crystal & space group & system & theory & remark & result \\
\hline
β-Si$_3$N$_4$ & - & titanium-for-silicon substitution next to a silicon-on-nitrogen antisite defect, in its lowest form at each charge & r²SCAN & the supercell may bias an open shell's anisotropy; not checked against measurements & strain derivative of the formation energy in charge state 0 under tensile biaxial strain in the (001) plane -343 meV/%; strain derivative of the defect formation energy for uniaxial stress along [100] (tensile strain positive), charge state 0, minimum over defect orientations -127 meV/%; strain derivative of the defect formation energy for uniaxial stress along [100] (tensile strain positive), charge state 0, maximum over defect orientations -85 meV/% \\
amorphous oxide of Ga and Zn in the atomic ratio 5:1 & - & O atom (bonded to 3 Ga; 3.89 Å from the defect) at interstitial H (charge -1; as a hydroxyl; nearest metals Zn at 2.5 Å, Ga at 2.5 Å, Ga at 2.5 Å, Ga at 2.6 Å and Ga at 2.8 Å) & LAK on r2SCAN geometries & such values missed their lab check; a learned potential made the glass; metals trap two of the electrons; includes a lasting rearrangement of the glass & ¹⁷O quadrupole coupling constant (C_Q) 5.61 MHz \\
clean GaN(10-10) surface & - & ordered monolayer of the carboxylic acid C12H24O2 (R-COOH → RCOO* + H*, R = undecyl, H* on a surface anion), 3.04 molecules per nm², 1 per cell & r2SCAN+rVV10 on rev-vdW-DF2 geometries & not checked against measurements & ΔE$_{rxn}$ per molecule (vs uncoated surface + gas, negative if favourable) -4.48 eV \\
amorphous 5:1:6 indium-gallium-zinc oxide & - & In atom (bonded to 5 O at 2.06 to 2.38 Å), defect-free, quenched sample 7 & HSE06 on r2SCAN geometries & such values missed their lab check, which had only other elements; a learned potential made the glass; the sign means little, as η is near 1 & QCC C_Q for In-115 -289 MHz \\
Pt(CH2CHCH2)2 adsorbed on Si-terminated PtSi(011) (axes b < a < c) precovered with 3.8 CH2CHCH2 per nm² & - & 1.58 nm² cell & r2SCAN+rVV10//rev-vdW-DF2 & the same calculation in rev-vdW-DF2 missed its lab check on clean surfaces; the layer rearranges into a higher form than its reference, and a lower one may exist & ΔE$_{ads}$ (negative for stable adsorption) -2.62 eV; adsorption energy relative to that on the clean surface (positive = destabilized) 1.83 eV \\
Ga at the Cu Σ3 (112)[1-10] symmetric tilt GB (fcc) & - & substituting on the most compressed Cu site, one solute atom per 0.63 nm² & r²SCAN & this method missed its lab check & solute segregation energy, referenced to a substitutional site in bulk Cu (negative values favour segregation) 0.03 eV \\
amorphous SiOₓ with x = 1.75 (modelled as Si40O70) & - & reaction Si-Si + HBr → Si-Br + H-Si of one molecule with one Si-Si bond, mean over 3 typical bonds & PBE0-D3(BJ) on r2SCAN+rVV10 geometries & barely checked against measurements; the glass is a bond-switching model; probably about 0.2 eV too low, to judge by coupled cluster on molecules; many such bonds gave no path & transition-state energy relative to the gas-phase molecule and pristine glass 2.13 eV; E$_{TS}$ − E(lowest state of the molecule beside the bond) 1.59 eV \\
gaseous Mg(NH2)(NEt2) & - & name: amido(diethylamido)magnesium & binary-encounter-Bethe (BEB) theory on G0W0 levels//ωB97X-D3(BJ) & not checked against measurements & electron collisional ionisation rate coefficient in a Maxwellian plasma with kT_e = 2 eV 9.9e-16 m³/s; electron collisional ionisation rate coefficient in a Maxwellian plasma with kT_e = 3 eV 6.1e-15 m³/s; electron collisional ionisation rate coefficient in a Maxwellian plasma with kT_e = 5 eV 3.3e-14 m³/s; electron collisional ionisation rate coefficient in a Maxwellian plasma with kT_e = 10 eV 1.6e-13 m³/s \\
MoI$_4$···Si$_2$H$_6$ precursor complex on the gas-phase oxidative-addition pathway to Mo(SiH$_3$)$_2$I$_4$ & - & triplet & ωB97X-D3(BJ) & - & scissile Si–Si bond distance 2.33 Å; Mayer bond order of the Si-Si bond cleaved in the reaction 0.94; Mo···Si separation for the shorter bond made in the reaction 4.42 Å; Mayer bond order of the shorter Mo-Si bond formed in the reaction 0.00; bond distance d_Mo–Si of the longer bond created by the reaction 4.88 Å; Mo–Si bond order (Mayer) for the longer of the bonds formed in the reaction 0.00 \\
the aqueous cleavage of the Si-O bond of SiF3-OAl(OH)3⁻ (a cluster model of a silicate of Al) by H3PO4 & - & 3 further explicit waters, etchant at 1 mol/L, associative path & ωB97M-V/SMD//B3LYP-D4 & this method missed its lab check; includes the metal's uptake of water; the metal may hold too few waters; forms with a further bridge, which can be much lower, were left out & Gibbs free energy of the reactant complex relative to the separated reactants at 25 °C -10.4 kJ mol⁻¹; ΔG$_{TS1}$ relative to the sum of the isolated reactants (Si–O bond making, T = 25 °C) 9.6 kJ mol⁻¹; relative Gibbs energy of intermediate 1 (adduct, 25 °C, separated reactants = 0) -8.6 kJ mol⁻¹; ΔG of the second intermediate vs. separated reactants (adduct, 25 °C) 12.0 kJ mol⁻¹; Gibbs free energy of TS3 (Si-O bond formation) relative to the separated reactants at 25 °C 19.2 kJ mol⁻¹; G$_{rel}$ of the 3rd intermediate (adduct, T = 25 °C, zero at isolated reactants) -8.2 kJ mol⁻¹ \\
vertical stack of monolayer SnS$_2$ (top) and polar monolayer CuBiP$_2$S$_6$ (bottom) & - & √3×√3 on 1×1 cells, rotated by 30°, the polar layer strained to fit, the polar layer's dipole towards SnS2, which lies on its side with the Cu & optB86b-vdW & not checked against measurements & VB edge position relative to E$_{vac}$ on the upper side -6.142 eV; E$_C$ − E$_{vac}$,top -5.372 eV \\
bare Al(111) & - & band of the antisymmetric Mo-C stretch of C bonded to Mo and O (3 modes per cell) at the reacting site after the step Mo(CO)6 → Mo(CO)5* + CO*, 1.1 nm² cell & r2SCAN+rVV10 & such values missed their lab check in r2SCAN+rVV10; the product may have lower forms & harmonic vibrational frequency of the band's lowest mode 392 cm⁻¹; harmonic wavenumber of the highest mode in the band 402 cm⁻¹ \\
Ta$_2$AlC & P6$_3$/mmc & vacancy-mediated migration of indium, on Al's site, paired with a vacancy of Al & optB86b-vdW on r2SCAN geometries & not checked against measurements & vacancy–solute binding energy, positive for attraction 0.11 eV \\
hydroxylated wz-ZnO(0001) (5.6 μ-OH nm⁻²) & - & surface Zn atom (bonded to 3 O, and to N of the adsorbate; 1.1 Å below the adsorbate-free surface's top heavy atom) beside the adsorbed product of the step O-H* + Sn(iPr)(NMe2)3 → O-Sn(iPr)(NMe2)2* + HNMe2, coverage 0.92 per nm² & r2SCAN ΔSCF on r2SCAN+rVV10 geometries & its lab check passed, but had no case like this; the slab has an unscreened polarization field; the slab's own field lowers the top's lines by roughly 0.2 eV against the substrate's; its calibration, in a metal, may not carry over; the product may have lower forms & Zn 2p3/2 core ionization energy (relative to the vacuum level of the surface with no adsorbate, calibrated using one experimental peak) 1024.16 eV \\
aqueous conversion of [Ti(SO4)(H2O)5]⁺ (octahedral, doublet, ligand bound by 1 sulfuryl O) to [Ti(SO4)(H2O)4]⁺ (octahedral, doublet, ligand bound by 2 sulfuryl O) & - & balanced by liquid water; ligand, in any protonation state: sulfate & ωB97M-V/SMD//B3LYP-D4 with no outer waters & not checked against measurements & standard free energy change ΔG° at 25 °C 11.4 kJ mol⁻¹ \\
the reactant complex of the gas-phase protolysis Co(acac)2 + HN(CH3)2 → Co(N(CH3)2)(acac) + Hacac & - & quartet; Hacac: acetylacetone (enol), acac: acetylacetonate & PW6B95-D3(BJ)//ωB97X-D3(BJ) & not checked against measurements & enthalpy at 298 K with respect to the infinitely separated reactants -51.4 kJ mol⁻¹ \\